Calculated properties

zircon-type ZrSiO₄, Ga_Zr center, 1 in 6 | DFT (PBEsol) (remark: doubtful) | total spin magnetic moment of the cell 0.480 μB | highest spin moment of any atom 0.031 μB
Li₂HfCl₆, S_Cl center in a sheet, 1 in 24 | DFT (PBEsol) | total spin magnetic moment of the cell 1 μB | highest spin moment of any atom 0.599 μB
M-carbon (C) [C2/m], neutral C vacancy (site 3 of 4), 32-atom cell | AM05 | total spin magnetic moment of the cell 1.944 μB | highest spin moment of any atom 0.378 μB
Na₃TaS₄ [#121], Ru_Ta center, 1 in 5 | r2SCAN+rVV10 | total spin magnetic moment of the cell 1 μB | highest spin moment of any atom 0.507 μB